Calculated properties

DFT (r2SCAN) predicts that an O atom (bonded to 3 Ga; 2.53 Å from the defect) at interstitial H (charge +1; as a hydroxyl; nearest metals Ga at 2.6 Å, In at 2.6 Å, Zn at 2.6 Å, Zn at 2.9 Å and Ga at 3.2 Å) in amorphous InGaZnO$_4$ (remark: not checked against measurements; a learned potential made the glass; includes a lasting rearrangement of the glass; without the cell's charged background, about 0.2 eV higher per unit of positive charge; with the core hole its sign may differ) has an O 1s XPS binding energy shift (initial-state approximation) referenced to the mean of all O sites in the defect-free film of 0.38 eV and a change in the atom's initial-state O 1s binding energy on introducing the defect of -0.35 eV.